DFT results

the study of adsorption in the RPA (on RPBE's orbitals and structures) run on ZrWC2 (space group R-3m), (10-14) surface, sites: 2 finished: RPA site-preference energy of CO (top minus best other site) = -0.24 eV
the study of adsorption in the RPA (on RPBE's orbitals and structures) run on Y2PdAu(110) (space group Fm-3m, no. 225), sites: 2 finished: RPA site-preference energy of CO (top minus best other site) = 0.70 eV
the study of adsorption in the RPA (on RPBE's orbitals and structures) run on TiRh3Ga2(001) (space group P4/nmm, no. 129), sites: 2 finished: RPA site-preference energy of CO (top minus best other site) = -0.19 eV
the study of adsorption in the RPA (on RPBE's orbitals and structures) run on Rh2GaBi(001) (space group P4/nmm, no. 129), sites: 2 finished: RPA site-preference energy of CO (top minus best other site) = 0.67 eV
the study of adsorption in the RPA (on RPBE's orbitals and structures) run on LiPdAl2(110) (space group Fm-3m, no. 225), sites: 2 finished: RPA site-preference energy of CO (top minus best other site) = -0.05 eV
the study of adsorption in the RPA (on RPBE's orbitals and structures) run on fluorite-type nickel disilicide(111), sites: 2 finished: RPA site-preference energy of CO (top minus best other site) = -0.14 eV
the study of adsorption in the RPA (on RPBE's orbitals and structures) run on L12 YPd3 (space group Pm-3m), (111) surface, sites: 2 finished: RPA site-preference energy of CO (top minus best other site) = 0.35 eV
the study of adsorption in the RPA (on RPBE's orbitals and structures) run on Rh2In3Sb(001) (space group Fmm2, no. 42), sites: 2 finished: RPA site-preference energy of CO (top minus best other site) = -0.19 eV